compound; symmetry; functional; result
MgNb2Rh3; P4/mmm; r²SCAN; "Nb 4d contribution to N(E_F) in states per eV per Nb atom 1.29; Rh 4d contribution to N(E_F) in states per eV per Rh atom 0.54"
HfMn2Si2; I4/mmm, No. 139; r²SCAN; "Hf 5d contribution to N(E_F) in states per eV per Hf atom 0.42; Mn 3d contribution to N(E_F) in states per eV per Mn atom 0.57; Si 3p contribution to N(E_F) in states per eV per Si atom 0.094"
Sr2IrPt3Sn4; P-4m2, No. 115; r²SCAN; "Sr 4d contribution to N(E_F) in states per eV per Sr atom 0.39; Ir 5d contribution to N(E_F) in states per eV per Ir atom 1.08; Pt 5d contribution to N(E_F) in states per eV per Pt atom 0.32; Sn 5s contribution to N(E_F) in states per eV per Sn atom 0.036; Sn 5p contribution to N(E_F) in states per eV per Sn atom 0.39"
Mg2Pt4CuSi3; P-4m2; r²SCAN; "Pt 5d contribution to N(E_F) in states per eV per Pt atom 0.19; Cu 3d contribution to N(E_F) in states per eV per Cu atom 0.13; Si 3p contribution to N(E_F) in states per eV per Si atom 0.44"
TaNiS3; P21/m, No. 11; r2SCAN+rVV10; "Ni 3d contribution to N(E_F) in states per eV per Ni atom 0.96; Ta 5d contribution to N(E_F) in states per eV per Ta atom 0.31; S 3p contribution to N(E_F) in states per eV per S atom 0.27"
La3YRu8P8; P4/mmm, No. 123; r²SCAN; "La 5d contribution to N(E_F) in states per eV per La atom 0.70; La 4f contribution to N(E_F) in states per eV per La atom 0.13; Y 4d contribution to N(E_F) in states per eV per Y atom 0.37; Ru 4d contribution to N(E_F) in states per eV per Ru atom 0.41; P 3p contribution to N(E_F) in states per eV per P atom 0.19"
Tb3Cu4Sn4; Immm, No. 71; r²SCAN; "Tb 5d contribution to N(E_F) in states per eV per Tb atom 0.33; Cu 3d contribution to N(E_F) in states per eV per Cu atom 0.063; Sn 5s contribution to N(E_F) in states per eV per Sn atom 0.011; Sn 5p contribution to N(E_F) in states per eV per Sn atom 0.17"
SrCaPd; Pnma, No. 62; r²SCAN; "Sr 4d contribution to N(E_F) in states per eV per Sr atom 0.72; Ca 3d contribution to N(E_F) in states per eV per Ca atom 0.36; Pd 4d contribution to N(E_F) in states per eV per Pd atom 0.091"